Crystal & Symmetry & Case & Method & Result \\
\hline
CdZn3S4 & P-43m, #215 & neutral S vacancy & HSE06 hybrid DFT & vacancy-induced change in total magnetic moment 0.00 μB \\
Ti3AuN(110) & Pm-3m, #221 & - & DFT (PBEsol) & surface energy per unit area 2.58 J m⁻² \\
CdZn3O4 & Pmn21 & - & HSE06 hybrid DFT & volume 12.9 Å^3/atom \\
MnAgSn & F-43m, #216 & - & r2SCAN meta-GGA & maximum atomic magnetic moment μ_max 4.29 μB; μ_0M_s 0.76 T; magnitude of the spin polarization at the Fermi level 27 %; energy gain of the FM state over the most stable alternative spin configuration 76 meV per magnetic atom \\